First-principles data

orthorhombic CuNbPd6 (Amm2) ((010)-plane biaxial strain: +3%) was studied in r2SCAN, where its longest Pd–neighbour distance in the first coordination sphere equals 3.016 angstrom and its out-of-plane strain normal to (010) equals -2.251 %.

Y2Pt3Pd3 (Pmmm) (+2% biaxial strain in the (001) plane) was studied in r2SCAN, where its longest Pd–neighbour distance in the first coordination sphere equals 2.941 angstrom and its out-of-plane strain normal to (001) equals -2.488 %.

monoclinic C2Pd2Pt (C2) ((010)-plane biaxial strain: -3%) was studied in r2SCAN, where its longest Pd–neighbour distance in the first coordination sphere equals 2.261 angstrom and its out-of-plane strain normal to (010) equals 4.529 %.

Within r2SCAN, orthorhombic InPd2Sr (Pmma) ((001)-plane biaxial strain: +2%) is found to have a longest Pd–neighbour distance in the first coordination sphere of 3.504 angstrom and an out-of-plane strain normal to (001) of -1.573 %.

Within r2SCAN, orthorhombic CaCu3PdZn2 (Fmm2) ((001)-plane biaxial strain: -1.6%) is found to have a longest Pd–neighbour distance in the first coordination sphere of 3.032 angstrom and an out-of-plane strain normal to (001) of 1.500 %.

orthorhombic AlLuPd (Pnma) (uniaxial [001] strain of +1.5%) was studied in r2SCAN, where its longest Pd–neighbour distance in the first coordination sphere equals 2.987 angstrom and its mean transverse normal strain equals -0.561 %.

orthorhombic GeNi3PdRu2Si2 (Ama2) (at a pressure of 6 GPa) was studied in r2SCAN, where its longest Pd–neighbour distance in the first coordination sphere equals 3.072 angstrom and its change in cell volume equals -2.454 %.

orthorhombic Ag3InPd3Sb (Imm2) ((010)-plane biaxial strain: +1.2%) was studied in r2SCAN, where its longest Pd–neighbour distance in the first coordination sphere equals 3.397 angstrom and its out-of-plane strain normal to (010) equals -1.114 %.

Within PBEsol, orthorhombic CoFe2Pd (Cmmm) ((001)-plane biaxial strain: +1.5%) is found to have a longest Pd–neighbour distance in the first coordination sphere of 3.216 angstrom and an out-of-plane strain normal to (001) of -1.290 %.

orthorhombic GaPd6Zr (Amm2) was studied in r2SCAN, where its longest Pd–neighbour distance in the first coordination sphere equals 2.925 angstrom.

monoclinic Pd8Sn3 (C2/m) (uniaxial [100] strain of +4.5%) was studied in r2SCAN, where its longest Pd–neighbour distance in the first coordination sphere equals 2.944 angstrom and its mean transverse normal strain equals -1.887 %.

orthorhombic InPd5 (Cmmm) was studied in r2SCAN, where its longest Pd–neighbour distance in the first coordination sphere equals 2.825 angstrom.

orthorhombic Ni4Pd5 (Immm) (uniaxial [100] strain of +1%) was studied in r2SCAN, where its longest Pd–neighbour distance in the first coordination sphere equals 2.776 angstrom and its mean transverse normal strain equals -0.365 %.